Calculated properties

r2SCAN run on HfV2Ni9 (P4/mmm) finished: Hf 5d PDOS per atom integrated over occupied states = 3.3, DOS-weighted average of E − E_F over occupied Hf 5d states = -3.73 eV, V 3d PDOS per atom integrated over occupied states = 3.9, DOS-weighted average of E − E_F over occupied V 3d states = -2.73 eV, Ni 3d PDOS per atom integrated over occupied states = 8.8, DOS-weighted average of E − E_F over occupied Ni 3d states = -2.50 eV
r2SCAN run on sodium lanthanum aluminum sulfide NaLa2AlS5 (Cmc21) finished: hole effective mass along the b axis = 0.35 m₀, effective mass of holes in the c direction = 1.7 m₀, m_h* (∥ a) = 2.1 m₀
r2SCAN+rVV10 run on SrSb2S4 (Cmcm) finished: conduction-band effective mass along a = 0.17 m₀, electron effective mass along b = 0.23 m₀, electron effective mass along c = 0.61 m₀
r2SCAN run on platinum niobium germanide Pt2NbGe (Pmma) finished: interband ε_2 at 0.5 eV = 55, interband ε_2 at 0.75 eV = 51, interband ε_2 at 1 eV = 45, interband ε_2 at 1.25 eV = 36, interband ε_2 at 1.5 eV = 29, interband ε_2 at 2 eV = 25
r2SCAN+SOC run on AcTc2O8Br (C2/m) finished: valence-band spin splitting = 0.00 meV, linear spin-splitting coefficient for holes = 0.00 eV Å, conduction band spin-splitting energy = 0.00 meV, spin-splitting strength α in the conduction band = 0.00 eV Å
r2SCAN run on Fe4Ni3Pt4 intermetallic (Immm) finished: ρ × λ (worst axis) = 24.4 ×10⁻¹⁶ Ω m², transport spin polarization P_t = 58 %
r2SCAN run on La23Mg4Ni7 (P63mc) finished: DOS at the Fermi level = 1.05 per eV per atom
r2SCAN+rVV10 run on Ag3Pt3Te8 (R-3m) finished: DOS at the Fermi level = 0.57 per eV per atom